Compound, Space group, System, Method, Remark, Result
Aurivillius-phase SrBi2Ta2O9, Cmc21, C on Ta's site, r2SCAN, -, "r_min(C–O), charge state q = +3 1.29 Å; magnitude of the C displacement from its lattice site for defect charge +3 1.19 Å; r_min(C–O), charge state q = -1 1.26 Å; magnitude of the C displacement from its lattice site for defect charge -1 1.24 Å"
ordered Mg0.5Zn0.5O, Pmc21, "Zn-site C (C_Zn), chemically ordered alloy", DD-RSH-CAM, this charge state isn't settled, "r_min(C–O), charge state q = +2 1.41 Å; magnitude of the C displacement from its lattice site for defect charge +2 0.04 Å; r_min(C–O), charge state q = 0 1.27 Å; magnitude of the C displacement from its lattice site for defect charge 0 1.43 Å"